| compound | system | theory | remark | result |
|---|---|---|---|---|
| thermal ALD of Ni2Si on Ni-terminated δ-Ni2Si(100) (axes b < a < c) from Ni(PF3)4, then Si3H8 | doses: 10 Pa for 2 s then 100 Pa for 10 s, with 5 s purges | a mean-field microkinetic model on optB88-vdW//rev-vdW-DF2 (worse than guessing on published processes) | this model missed its lab check; growth from the precursor alone may be false; saturation is unsure, as dense layers rebuild the surface; unlimited, CVD-like growth from an endless supply of gas, off the film's composition | net growth per cycle (GPC) of Ni at 400 °C 0.37 atoms/nm²; net growth per cycle (GPC) of Si at 400 °C 0.74 atoms/nm² |
| thermal atomic layer deposition of NiSi from Ni(CO)4, followed by SiCl4 and then H2, on the mixed Ni/Si-terminated NiSi(111) surface | doses: 10 Pa for 2 s then 100 Pa for 10 s then 100 Pa for 10 s, with 5 s purges | a mean-field microkinetic model on optB88-vdW//rev-vdW-DF2 (worse than guessing on published processes) | this model missed its lab check; growth from the precursor alone may be false; the model has no sink for the precursor's carbon, so any that stays limits growth; unlimited, CVD-like growth from an endless supply of gas, off the film's composition, with solid C favoured | net growth per cycle (GPC) of Ni at 300 °C 0.95 atoms/nm²; net growth per cycle (GPC) of Si at 300 °C 0.00 atoms/nm²; net growth per cycle (GPC) of Ni at 400 °C 25 atoms/nm²; net growth per cycle (GPC) of Si at 400 °C 0.00 atoms/nm² |